First-principles data

r2SCAN, from the Fermi surface predicts that Au3In2 (space group P-3m1) has an average plasma frequency ω_p of 6.88 eV.
r2SCAN, from the Fermi surface gives ScSi (space group Pnma) an average plasma frequency ω_p of 3.71 eV.
r2SCAN, from the Fermi surface predicts that orthorhombic Y2Ge3 (space group Immm) has an average plasma frequency ω_p of 3.80 eV.
r2SCAN, from the Fermi surface predicts that Sc2BiTe (space group P63/mmc) has an average plasma frequency ω_p of 3.07 eV.
r2SCAN, from the Fermi surface predicts that hexagonal Hf3YN4 (space group P6_3/mmc) has an average plasma frequency ω_p of 5.28 eV.
r2SCAN, from the Fermi surface predicts that D03 tricopper antimonide has an average plasma frequency ω_p of 4.79 eV.
r2SCAN+rVV10, from the Fermi surface gives Nb3C2 (space group R-3m) an average plasma frequency ω_p of 5.13 eV.
r2SCAN, from the Fermi surface predicts that orthorhombic Al3AuNb3 (space group Cmcm) has an average plasma frequency ω_p of 2.88 eV.